Computed values

CuFeSc2O5 (P-6m2) by r²SCAN+U => magnetic moment per atom 0.0 μ_B/atom
orthorhombic Nb4Ge3 (No. 55) by DFT-r2SCAN => magnetic moment per atom 0.0 μ_B/atom
orthorhombic Ti2VSiP5 (No. 19) by r²SCAN+rVV10 => magnetic moment per atom 0.0 μ_B/atom
tetragonal NbWCo2 (No. 129) by DFT-r2SCAN => magnetic moment per atom 0.1 μ_B/atom